We ran SevenNet-0 (machine-learned potential) on BaZnF4 (space group R-3m, no. 166) and found that its formation energy is -2.9 eV per atom.